crystal; case; method; remark; piezoelectric constant d31 [pm/V]; piezoelectric constant d32 [pm/V]; piezoelectric constant d15 [pm/V]; piezoelectric constant d24 [pm/V]
polar orthorhombic (Pca21) HfO2 with Eu on 18.8% of the cation sites and compensating vacancies on 4.69% of the O sites; stress-free, one quasi-random Hf26Eu6O61 cell, single domain, axis 1 the long one and 3 along the polarization as counted from fluorite; r2SCAN+rVV10; "not checked against measurements; the polar phase is strongly distorted; a more distorted form of the stress-free polar phase is lower"; 3.6; -1.6; 5.0; 9.0
HfO2 in the polar orthorhombic Pca2_1 structure with Al replacing 6.25% and Gd replacing 6.25% of the cations, charge-balanced by vacancies on 3.12% of the O sites; fully relaxed, one Hf28Al2Gd2O62 special quasirandom structure (SQS), single-domain, x_1 along the long axis and x_3 along P, with P referenced to fluorite; r2SCAN+rVV10; "not checked against measurements; the polar phase is strongly distorted; uncertain, as one strain is very soft"; 3.5; -4.3; 17.9; 32.7